Calculated properties

| formula | case | method | remark | result |
|---|---|---|---|---|
| Mo(PhMe)2/purge/O2/purge recipe for thermal ALD of Mo on Mo(110) | doses: 10 Pa for 2 s then 100 Pa for 10 s, with 5 s purges | a mean-field microkinetic model on rev-vdW-DF2 (worse than guessing on published processes) | this model missed its lab check; depends on steps whose barriers are unknown; the model has no sink for the precursor's carbon, so any that stays limits growth; saturation is unsure, as dense layers rebuild the surface; rests on which adsorbates are assumed to crowd each other; the precursor may go on decomposing, so the real window may end far lower; the film may be impure | low-temperature edge of the ALD window for temperatures scanned from 50 to 400 °C 375 °C |
| thermal ALD of Ru on Ru(0001) from alternating pulses of ruthenocene (RuCp2) and HCOOH | doses: 10 Pa for 2 s then 100 Pa for 10 s, with 5 s purges | a mean-field microkinetic model on optB88-vdW//rev-vdW-DF2 (worse than guessing on published processes) | this model missed its lab check; the model has no sink for the precursor's carbon, so any that stays limits growth; near this end, the cycles swing, perhaps falsely, and their mean is taken | low-temperature edge of the ALD window for temperatures scanned from 50 to 400 °C 400 °C |
| thermal MoSi2 ALD (MoF5 → SiH4) on the Si-terminated (10-11) face of hexagonal-phase MoSi2 | doses: 10 Pa for 2 s then 100 Pa for 10 s, with 5 s purges | a mean-field microkinetic model on rev-vdW-DF2 (worse than guessing on published processes) | this model missed its lab check; some by-products' volatility is assumed; saturation is unsure, as dense layers rebuild the surface; a dose's limit may be the assumed depth at some temperatures; near this end, the outcome rests on a by-product's vapour pressure, which is very unsure | low-temperature edge of the ALD window for temperatures scanned from 50 to 400 °C 150 °C |
| thermal ALD of iridium on Ir(111) with IrCl3 as the precursor, followed by NH3 and then H2 | doses: 10 Pa for 2 s then 100 Pa for 10 s then 100 Pa for 10 s, with 5 s purges | a mean-field microkinetic model on r2SCAN+rVV10//rev-vdW-DF2 (worse than guessing on published processes) | this model missed its lab check | low-temperature edge of the ALD window for temperatures scanned from 50 to 400 °C 100 °C; highest temperature of the ALD window, scanned from 50 to 400 °C 275 °C |
| thermal atomic layer deposition of rhodium on the Rh(111) surface with [Rh(C2H4)2(acac)] followed by O2 and then CH3OH | doses: 10 Pa for 2 s then 100 Pa for 10 s then 100 Pa for 10 s, with 5 s purges, acac: acetylacetonate | a mean-field microkinetic model on optB88-vdW//rev-vdW-DF2 (worse than guessing on published processes) | this model missed its lab check; depends on steps whose barriers are unknown; the model has no sink for the precursor's carbon, so any that stays limits growth | low-temperature edge of the ALD window for temperatures scanned from 50 to 400 °C 100 °C |
| TaSi2 thermal ALD with alternating TaF5 and SiH2Cl2 pulses, TaF5 first, on Si-terminated TaSi2(10-12) | doses: 10 Pa for 2 s then 100 Pa for 10 s, with 5 s purges | a mean-field microkinetic model on r2SCAN+rVV10//rev-vdW-DF2 (worse than guessing on published processes) | this model missed its lab check; some by-products' volatility is assumed; saturation is unsure, as dense layers rebuild the surface; a dose's limit may be the assumed depth at some temperatures | low-temperature edge of the ALD window for temperatures scanned from 50 to 400 °C 175 °C; highest temperature of the ALD window, scanned from 50 to 400 °C 400 °C |
| CpRh(C2H4)2/purge/SiH2Cl2/purge sequence for thermal RhSi ALD on MnP-structured RhSi(011) with Si termination (cell axes b < a < c) | doses: 10 Pa for 2 s then 100 Pa for 10 s, with 5 s purges | a mean-field microkinetic model on optB88-vdW//rev-vdW-DF2 (worse than guessing on published processes) | this model missed its lab check; the model has no sink for the precursor's carbon, so any that stays limits growth; some by-products' volatility is assumed | low-temperature edge of the ALD window for temperatures scanned from 50 to 400 °C 400 °C |
| thermal ALD of TiSi2 on Si-terminated C54 TiSi2(111) using TiBr4 followed by Si2H6 | doses: 10 Pa for 2 s then 100 Pa for 10 s, with 5 s purges | a mean-field microkinetic model on rev-vdW-DF2 (worse than guessing on published processes) | this model missed its lab check; some by-products' volatility is assumed; saturation is unsure, as dense layers rebuild the surface; rests on which adsorbates are assumed to crowd each other | low-temperature edge of the ALD window for temperatures scanned from 50 to 400 °C 325 °C; highest temperature of the ALD window, scanned from 50 to 400 °C 400 °C |
| PtSi thermal ALD (Pt(CH2CHCH2)2 → SiH4 pulse sequence) on PtSi(011) (Si-terminated, b < a < c) | doses: 10 Pa for 2 s then 100 Pa for 10 s, with 5 s purges | a mean-field microkinetic model on rev-vdW-DF2 (worse than guessing on published processes) | this model missed its lab check; growth from the precursor alone may be false; the model has no sink for the precursor's carbon, so any that stays limits growth; saturation is unsure, as dense layers rebuild the surface; rests on which adsorbates are assumed to crowd each other; the precursor may go on decomposing, so the real window may end far lower; the film may be impure; a dose's limit may be the assumed depth at some temperatures | low-temperature edge of the ALD window for temperatures scanned from 50 to 400 °C 125 °C |
| CoAl grown by thermal ALD on Al/Co-terminated CoAl(110) with sequential pulses of Co(Me-AMD)2, Al(CH3)2Cl and finally H2 | doses: 10 Pa for 2 s then 100 Pa for 10 s then 100 Pa for 10 s, with 5 s purges, Me-amd: N,N'-dimethylacetamidinate | a mean-field microkinetic model on optB88-vdW//rev-vdW-DF2 (worse than guessing on published processes) | this model missed its lab check; the model has no sink for the precursor's carbon, so any that stays limits growth | low-temperature edge of the ALD window for temperatures scanned from 50 to 400 °C 300 °C |
| thermal ALD of IrAl on Al/Ir-terminated IrAl(110) from IrCp(CO)2, then AlI3, then H2 | doses: 10 Pa for 2 s then 100 Pa for 10 s then 100 Pa for 10 s, with 5 s purges | a mean-field microkinetic model on RPBE//rev-vdW-DF2 (worse than guessing on published processes) | this model missed its lab check; the model has no sink for the precursor's carbon, so any that stays limits growth | low-temperature edge of the ALD window for temperatures scanned from 50 to 400 °C 250 °C |
| thermal ALD of RuSi using RuF5 followed by SiHCl3 and then H2 on Ru/Si-terminated CsCl-type RuSi(110) | doses: 10 Pa for 2 s then 100 Pa for 10 s then 100 Pa for 10 s, with 5 s purges | a mean-field microkinetic model on r2SCAN+rVV10//rev-vdW-DF2 (worse than guessing on published processes) | this model missed its lab check; some by-products' volatility is assumed; saturation is unsure, as dense layers rebuild the surface; the window has gaps; a dose's limit may be the assumed depth at some temperatures; near this end, the outcome rests on a by-product's vapour pressure, which is very unsure | low-temperature edge of the ALD window for temperatures scanned from 50 to 400 °C 175 °C |